| Compound | Space group | System | Method | Result |
|---|---|---|---|---|
| cubic GaP | F-43m, #216 | PKA on the P sublattice, struck atom bonded to 4 Ga, 15.7 eV transferred, single event, 144 atoms per cell, 0 K, initial momentum ~3° off [110] and 33° off the direction to a bonded atom, P lying 3.9 Å downrange at a lateral offset of 0.2 Å | r2SCAN molecular dynamics | PKA kinetic energy at t = 3.43 fs 14.90 eV; PKA kinetic energy at t = 5.79 fs 13.34 eV; PKA kinetic energy at t = 8.31 fs 10.91 eV; PKA kinetic energy at t = 12.7 fs 7.48 eV; PKA kinetic energy at t = 17.69 fs 7.59 eV; PKA kinetic energy at t = 25.9 fs 6.71 eV |
| ordered In0.5Ga0.5As | - | PKA on the Ga sublattice, CuAu-ordered zinc blende, PKA bonded to 4 As, 144-atom supercell, 0 K, recoil along [0.33 -1 -0.5], 25° from the nearest bond direction, impact parameter 1.0 Å to the As atom 2.3 Å ahead, single trajectory at E_PKA = 11.9 eV | r2SCAN molecular dynamics | PKA kinetic energy at t = 57.13 fs 1.87 eV; PKA kinetic energy at t = 90.4 fs 0.98 eV; PKA kinetic energy at t = 131.74 fs 0.12 eV; PKA kinetic energy at t = 199.24 fs 0.08 eV; PKA kinetic energy at t = 290.06 fs 0.10 eV; PKA kinetic energy at t = 436.63 fs 0.07 eV |